crystal & space group & system & theory & result \\
\hline
Na$_3$Ba$_4$CuTe$_4$F$_4$ & P-42m & (1 1 2)-oriented surface & r2SCAN+rVV10 & surface energy σ 0.45 J m⁻² \\
PbO (lead oxide) & I4/mmm & - & the study of doping limits (r2SCAN+rVV10, against HSE06's band edges) & p-type Fermi level limit above E$_v$ 0.14 eV; n-type doping limit below the CBM -0.11 eV \\